Simulation summary

formula  space group  system  functional  remark  result
α-alumina  R-3c  complex formed by a substitutional calcium impurity at the aluminum site and a substitutional zirconium impurity at the aluminum site, charge +1, spin 1/2, about C1 symmetry, nucleus: O with 3 Al at 1.86 to 1.93 Å, 1 O at 2.12 Å and 1 Ca at 2.13 Å, 2.12 Å from the atom with the most spin  DD-PBE0 on HSE06 geometries  -  isotropic hyperfine interaction with the oxygen-17 nucleus -76.6 MHz; anisotropic ¹⁷O hyperfine coupling constant b (A∥ = a + 2b) -73.1 MHz; ¹⁷O CQ -6.82 MHz; Voronoi spin population of the atom 0.434 electrons
Rh  Fm-3m  cleavage through a sheet of Ru on Rh sites in the (111) plane, 4.0 Ru per nm² or 1 per 4 primitive cells of the plane, neutral cell, cut between atomic planes 2.19 Å apart  r²SCAN  may be of another magnetic state; r2SCAN probably overstates the clean faces' magnetism  ideal work of separation (rigid, fully separated) 4.791 J/m²
initially bare In0.5Ga0.5As(110), after adsorbing 1.4 Cl per nm²  -  1.46 nm² cell  HSE06//r2SCAN+rVV10  a rebuilt layer, which a real surface needn't reach; r2SCAN+rVV10 missed its lab check on level shifts; the alloy is an ordered stand-in  shift of the vacuum level from the unmodified surface, relative to the potential deep in the slab 0.31 eV
4H-SiC(0001) surface whose top silicon atoms each carry one chemisorbed OH  -  N atom (bonded to 2 C and Zr; accepting an H bond from O; one of 4 alike) of intact adsorbed Zr(NMe2)4, adsorbate coverage of 1.02 per nm²  HSE06 ΔSCF on r2SCAN+rVV10 geometries  its lab check passed, but had no case like this; an idealized termination; at best metastable, as a reacted form is lower  N 1s core ionization energy (relative to the vacuum level of the surface with no adsorbate, calibrated using one experimental peak) 402.69 eV
Si dangling bond (backed by three O) with added OH near the interface of SiO2 on Si0.5Ge0.5(001) strained to Si  -  z = 3.2 Å into amorphous SiO2, with z = 0 at interface 2  r²SCAN  one site in one model; this method missed its lab check  O–H bond length in charge state 0 0.962 Å; ωe of the O-H stretch, charge state 0 3783 cm-1; anharmonic ν(O-H), q = 0 3594 cm-1; harmonic O–²H stretching frequency, charge state 0 2754 cm-1; anharmonic O–D stretching-mode wavenumber (q = 0) 2654 cm-1
CoSi2(001)/Pca2_1-Hf0.5Zr0.5O2(001)/CoSi2(001) junction in short circuit with Si termination of both electrodes  -  8 cation planes thick, ordered alloy, fluorite-type CoSi2 strained to fit the film, abrupt single-domain model, polarization counted from cubic fluorite, with 1/2 O removed and 1/2 N added for each outermost cation at its top interface, polarized away from the top interface, planes counted from the interface that the polarization points away from  r2SCAN+rVV10  not checked against measurements; the electrode is strained by up to 5.1%  average cation charge from Bader analysis in cation layer 7 2.66 e; average cation charge from Bader analysis in cation layer 8 2.30 e
cubic boron nitride (BN)  F-43m  carbon in an interstitial position, q = -1, 1 unpaired spin, defect density 1e20 cm⁻³, without phonon-carrier scattering  r2SCAN + T-matrix and Boltzmann transport  this method missed its lab check on dopants that give free carriers; the defect's scattering is probably a little low; leaves out scattering by the defect's spin or reorientation  lattice thermal conductivity at 300 K with defect scattering from force-constant changes only (defect mass neglected) 405 W/m-K
β-Si3N4(0001) with a mixed termination of 6.0 OH nm⁻² and 6.0 NH nm⁻²  -  etch step (*N)2(*NH)Si(OH) + HF(g) → (*N)2SiF(OH)···*NH2 (HF adding across the Si-N back bond (to *NH)), supercell cross-section 1.50 nm²  HSE06-D3(BJ)//r2SCAN+rVV10  r2SCAN+rVV10 missed its lab check on barriers; the surface is metastable, as it has a lower form  backward activation energy Ea,b 0.20 eV
hexagonal ruthenium (Ru)  P63/mmc  shear plane (0001), shear direction [2-1-10], remaining stresses zero  PBEsol  past the first instability in r2SCAN  shear stress based on instantaneous area at a shear strain γ of 10.5% 18.0 GPa; shear stress based on instantaneous area at a shear strain γ of 14% 20.2 GPa; shear stress based on instantaneous area at a shear strain γ of 15.9% 20.5 GPa; shear stress based on instantaneous area at a shear strain γ of 17.5% 20.3 GPa; shear stress based on instantaneous area at a shear strain γ of 18.4% 20.0 GPa; shear stress based on instantaneous area at a shear strain γ of 19.2% 19.4 GPa
gaseous NbCl4(NEtMe)⁻  -  doublet, anion of: tetrachloro(ethylmethylamido)niobium  ωB97X-D3(BJ)  -  highest Hirshfeld atomic spin density on any Cl atom 0.05; ethylmethylamido Hirshfeld spin population 0.05
PtAl2  Fm-3m  interstitial N, having pushed one Pt off its site  RPBE + defect scattering theory  not checked against measurements; less reliable, as a host atom has left its site  Δρ0/c in the dilute limit 18.3 μΩ cm per at.%
gallium zinc oxide (amorphous, 1 Ga per 5 Zn)  -  O atom (bonded to 1 Ga and 3 Zn; 2.54 Å from the defect) at an O vacancy (charge +2; the missing O was bonded to 1 Ga and 2 Zn; nearest metals Ga at 1.8 Å, Zn at 2.1 Å, Zn at 2.5 Å, Zn at 3.2 Å and Zn at 3.6 Å)  LAK on r2SCAN geometries  such values missed their lab check; a learned potential made the glass  NQCC C_Q for ¹⁷O 2.69 MHz
Al_6 on clean rutile TiO2(110)  -  lowest-energy structure lying parallel to the surface  r2SCAN+rVV10  depends on the slab's thickness; the flat form isn't level  min. d(Al–Al), intracluster 2.56 Å; minimum distance to surface O atoms 1.79 Å; Hirshfeld-partitioned net spin moment on the supported cluster 0.4 μ_B; cluster adhesion energy referenced to the unrelaxed gas-phase cluster in its supported shape (positive means bound) 11.49 eV
a-In–Ga–Zn–O with cation ratio In:Ga:Zn = 4:1:1  -  O atom (bonded to 1 In, 1 Ga and 2 Zn; 3.09 Å from the defect) at an O vacancy (charge 0; the missing O was bonded to 2 In, 1 Ga and 1 Zn; nearest metals Zn at 1.7 Å, Ga at 1.7 Å, In at 2.4 Å, In at 2.4 Å and Ga at 3.3 Å)  r²SCAN  such values missed their lab check; a learned potential made the glass  NQCC C_Q for ¹⁷O 2.93 MHz; EFG tensor asymmetry 0.72
α-quartz silica  -  complex formed by a substitutional aluminum impurity at the silicon site and a substitutional tin impurity at the silicon site, N↑ − N↓ equivalent to 0 μB at q = -1 and 1 μB at q = -2  HSE06  the same atoms are lower as another defect; the pair isn't bound at some charges; the carrier changes its orbital on the way; from an extrapolated curve; such barriers missed their lab check, and real ones can be far lower  classical electron capture barrier at charge -1 from the configuration coordinate diagram 0.29 eV; Marcus barrier for electron capture in charge state -1 0.28 eV
Al substituting for Ni at the coincidence interface of Si-terminated NiSi2(111) with O-terminated α-quartz SiO2(0001)  -  0.88 nm² of interface per solute atom, surface cell ratio 7:4, relative rotation 19.1°, residual SiO2 strain 2.4% / 2.4%  r²SCAN  not checked against measurements; an idealized interface, with no sites tried inside the SiO2; the partner has distorted; the conductor would break within itself first; the bare oxygen-rich face may have a lower form  free surface segregation energy, bulk NiSi2 substitutional site → NiSi2 fracture surface (negative when surface-bound) -3.04 eV
P on Si's site with added H near the interface of SiO2 on Si(001) (model 3)  -  3.4 Å into the Si from interface 1  r²SCAN  one site in one model; one charge is only metastable; the same calculation in HSE06 missed its lab check  thermodynamic transition level ε(+1/0) relative to the Si valence band maximum -0.09 eV
a free-standing (001) film of 6 cation layers cut from antipolar orthorhombic (Pbca) HfO2  -  indexed on a 10.0 × 5.2 × 5.0 Å cell, bare  r2SCAN+rVV10  not checked against measurements; it may have no barrier to the lower form; only metastable  surface formation energy (mean of both faces) 2.21 J/m²; energy above the bulk monoclinic (P21/c) polymorph 622.0 meV per cation; excess energy over the most stable geometry identified for the same slab 43 meV per cation; absolute value of the vacuum-level discontinuity across the film 0.00 eV
solid Al(C5Me5)2H  -  molecular solid, Pbca (No. 61), 8 formula units per unit cell  r2SCAN+rVV10//rev-vdW-DF2  the same calculation in rev-vdW-DF2 missed its lab check on differences between like compounds  static sublimation energy without vibrational contributions 117.6 kJ mol⁻¹; sublimation enthalpy at 298 K from the static energy with a −2RT correction 112.6 kJ mol⁻¹
excess Rh atom dissolved in P-doped SiO2 glass with P:Si of 1:8  -  EF halfway between the valence and conduction band edges  r²SCAN  not checked against measurements; the glass is a bond-switching model  thermodynamically stable charge state 0.00 e
SiCl3OH adsorbed on (112)-oriented, Si-terminated tetragonal WSi2 after prior adsorption of 12.9 O atoms/nm²  -  cell cross-section 1.24 nm^2  rev-vdW-DF2  this method missed its lab check on clean surfaces; the surface itself rearranges; it may split as it lands; may include a further rebuilding of the surface  ΔE_ads (negative for stable adsorption) -1.09 eV
indium gallium oxide (amorphous, 2 In per 1 Ga)  -  O atom (bonded to 1 In and 3 Ga; 3.69 Å from the defect) at an O vacancy (charge +2; the missing O was bonded to 1 In and 2 Ga; nearest metals Ga at 2.1 Å, In at 2.2 Å, Ga at 2.6 Å, Ga at 2.8 Å and In at 3.6 Å)  LAK on r2SCAN geometries  such values missed their lab check; a learned potential made the glass; includes a lasting rearrangement of the glass  NQCC C_Q for ¹⁷O 3.85 MHz
amorphous Ga-Zn oxide (Ga:Zn = 5:1)  -  Ga atom (bonded to 4 O at 1.78 to 1.91 Å), defect-free, quenched sample 4  r2SCAN with semicore states  such values missed their lab check; a learned potential made the glass  C_Q(⁷¹Ga) -24.4 MHz
cubic boron phosphide (BP)  F-43m  shear plane (111), shear direction [11-2], remaining stresses zero  r²SCAN  -  shear-induced dilatation at 1.4% shear strain 0.0 %; shear-induced dilatation at 3.5% shear strain 0.0 %; shear-induced dilatation at 7% shear strain 0.0 %; shear-induced dilatation at 10.5% shear strain 0.1 %; shear-induced dilatation at 14% shear strain 0.1 %; shear-induced dilatation at 17.5% shear strain -0.1 %
formation of cyclo[CH2CH2CH2CHCH]* and H* from cyclo[CH2CH2CH2CH2CH]* on the Pt(111) facet  -  -  rev-vdW-DF2  not checked against measurements  reaction energy for separately adsorbed reactants and products -0.44 eV
an O vacancy near the interface of Al2SiO5 on GaN(0001)  -  3.3 Å into the amorphous Al2SiO5 from interface 1, the Ga face, (0001), of GaN against Al2SiO5, at a site bonded to 2 Al + 1 Si  r²SCAN  one site in one model; one charge is only metastable; includes a wider rearrangement of the stack; not converged with the cell's size; a lower structure may be missing; the same calculation in HSE06 missed its lab check  defect transition level (+2/+1) above EV of GaN 3.79 eV; defect transition level (+2/0) above EV of GaN 2.53 eV
NbN  P-6m2  Pd migration by the vacancy mechanism, on Nb's site, paired with a vacancy of Nb  r²SCAN  -  net atomic charge of Pd from Bader analysis, lowest-energy state 0.10 e; μ(Pd) in the lowest-energy state 0 μ_B; relaxation volume Ω_rel of the lowest-energy state -4.1 Å3; shortest Pd-N distance in the lowest-energy state 2.36 Å; shortest Pd-Nb distance in the lowest-energy state 2.80 Å
wurtzite GaN with Cr replacing Ga at the 180° domain wall on (21-30)  -  IDB* wall with one kink per 2.5 unit cells, moving by kink propagation, q = 0, wall area per defect 87 Å²  r2SCAN+rVV10  -  minimum bond length at Cr in the minimum-energy configuration at the domain wall 1.94 Å; q_Bader(Cr) at the most stable domain-wall site 1.59 e; magnetic moment of Cr (at its best place at the wall) 2.64 μB; distance from Cr to its nearest bonded neighbour in the preferred domain 1.95 Å; Cr Bader charge in the more stable domain 1.60 e; magnetic moment of Cr (in its preferred domain) 2.63 μB
Mg-substituted InAlP2 (P-4m2, 12.5% of the In sublattice, dopant concentration 1.4×10²¹ cm⁻³)  -  chemically ordered alloy, periodic neutral impurities, r2SCAN lattice of the undoped host, spin-orbit coupling neglected  HSE06 on r2SCAN geometries  not checked against measurements  conduction valley energy at k = 0.21·Z (from Γ) relative to the CBM in the undoped host 0.135 eV; change on doping in the energy of the conduction valley at 0.21 of the way from Γ to Z relative to the band edge -0.014 eV; ER − Ec in the undoped host 0.323 eV; doping-induced change in the separation of the R conduction valley from the CB minimum 0.058 eV
the reaction CH3CH(CH3)OH* → CH3CH(CH2)OH* + H* on Ir(111) precovered with 2.9 PF3 per nm²  -  1.03 nm² cell  optB88-vdW//rev-vdW-DF2  the same calculation in rev-vdW-DF2 missed its lab check on clean surfaces' barriers  ETS − EIS, with the adsorbed reactant as initial state 0.82 eV; ΔETS relative to the clean surface (gas-phase reference for both) -0.12 eV
the third intermediate in the aqueous cleavage of the Ge-N bond of GeF3-NHGe(OH)3 (a cluster model of the oxidised surface of a nitride of Ge) by H2O2 (keeping its O-O bond)  -  3 further explicit waters, etchant at 1 mol/L, associative path; at this point: adduct  ωB97M-V/SMD//B3LYP-D4  -  Wiberg bond index of the Ge–N bond to the leaving group 0.60; IAO-derived charge of the germanium center 1.86 e; IAO partial charge of the leaving nitrogen atom -0.89 e; Wiberg bond index (WBI) for the new Ge-O bond 0.76
free-standing rutile (P42/mnm) GeO2(001) slab with 10 cation layers  -  2×2 lateral supercell (A = 78 Å²), top and bottom surfaces each carrying 4 HF  LDA on r2SCAN+rVV10 geometries  not checked against measurements; sensitive to the arrangement of H  absolute value of the vacuum-level discontinuity across the film 0.00 eV